Calculated properties

Task: estimate the r2SCAN result for YIrIn (C2/m).
Answer: formation energy -0.7 eV per atom

Q: What does PBEsol give for ScB3N4 (P-43m) (P-42m order) (remark: doubtful: a label or description may not fit the structure that was computed)?
A: The extinction coefficient at 193 nm is 0.994.

Task: estimate the MACE-MPA-0 (machine-learned potential) result for ScNi4Zn intermetallic (F-43m).
Answer: formation energy -0.4 eV per atom

Q: What does PBEsol give for MgVBr6 (magnesium vanadium bromide) (R-3)?
A: The volume is 25 Å³ per atom.

Q: What does r2SCAN give for Ga2AgPSe2 (I-4m2) (+1% biaxial strain in the (001) plane)?
A: The energy relative to the unstrained cell is 1.172 meV/atom and the mean in-plane stress, positive in tension is 0.856 GPa.

Q: What does PBEsol give for NiAu2CuSn2 (Immm)?
A: The formation energy is -0.1 eV per atom.

Task: estimate the r2SCAN result for ordered Ta1.5Nb1.5W2Mo2 (Cmmm).
Answer: volume 17 Å³ per atom

Q: What does evGW0@r2SCAN give for Br (P21/c)?
A: The computed smallest direct gap is 2.951 eV.

Task: estimate the SevenNet-0 (machine-learned potential) result for V3CoNi2Si3 (vanadium cobalt nickel silicide) (P3m1) (remark: without LO-TO splitting).
Answer: highest zone-center phonon 390 cm⁻¹

Task: estimate the rev-vdW-DF2 result for BiTaSe4 (C2/m).
Answer: lattice constant a 13.61 Å, lattice constant b 3.770 Å, lattice constant c 6.997 Å, density 7.447 g/cm³, mean distance to the nearest neighbour 2.649 Å and β of the conventional cell 118.8 °

Task: estimate the PBEsol result for hexagonal CdTe (+3% shear strain between [0001] and [11-20]).
Answer: electron effective mass 0.06 electron masses
Experiment gives unstrained CdTe (zincblende, F-43m) an electron mass of 0.1 m_e.

Task: estimate the HSE06+D3 result for CClN (R3m).
Answer: computed band gap 7.4 eV

Task: estimate the DD-r2SCANH result for CO2 (Pbcn) (at 8 GPa).
Answer: computed band gap 11.6 eV

Q: What does mBEEF give for CaAg2 intermetallic (Imma) (+2% biaxial strain in the (001) plane) (remark: doubtful: the k-mesh, or the interpolation on it, may be too coarse)?
A: The density of states within about 0.2 eV of the Fermi level is 0.380 states/eV per atom.

Task: estimate the LDA result for TiRh5 intermetallic (Cmmm).
Answer: density of states within about 0.2 eV of the Fermi level 1.088 states/eV per atom

Q: What does rigid-ion Morse (force field) give for ordered Ba0.8Sr0.2O (I4/m)?
A: The lowest optical phonon at the zone centre (negative if imaginary) is 88.56 cm⁻¹.

Q: What does PBEsol give for CuPN2 (I-42d)?
A: The electron effective mass is 0.42 electron masses.

Q: What does PBEsol give for Co2Ni3 intermetallic (Immm) (on the lattice of Rh2Ni3) (remark: doubtful)?
A: The largest spin moment on one atom is 1.793 μB.

Task: estimate the TM result for ZrCrSb (Pnma) (-0.8% uniaxial strain along [010]).
Answer: largest spin moment on one atom 3.014 μB

Task: estimate the HSE12 result for PbHgS2 (lead mercury sulfide) (P3m1).
Answer: computed band gap 1.6 eV

Q: What does PBEsol give for AuAgRb2Cs2P2 (C2)?
A: The hole mass (harmonic mean over directions) is 1.813 m_e.

Q: What does LDA give for CoNi2 intermetallic (Cmcm)?
A: The density of states within about 0.2 eV of the Fermi level is 1.232 states/eV per atom, the spin polarisation near the Fermi level is -73.80 % and the largest spin moment on one atom is 1.601 μB.

Q: What does PBEsol give for Ca2In intermetallic (P-62m) (on the lattice of Sr2In)?
A: The elastic constant C33 is 14.60 GPa, the elastic constant C44 is 14.86 GPa, the Poisson's ratio (Hill average) is 0.199, the longitudinal speed of sound in a polycrystal is 2.989 km/s, the transverse speed of sound in a polycrystal is 1.833 km/s and the elastic Debye temperature is 178.3 K.

Q: What does TM give for Mn2SSe (I41/amd) (remark: not the ground state)?
A: The density of states within about 0.2 eV of the Fermi level is 0.334 states/eV per atom, the spin polarisation near the Fermi level is 21.93 % and the largest spin moment on one atom is 4.372 μB.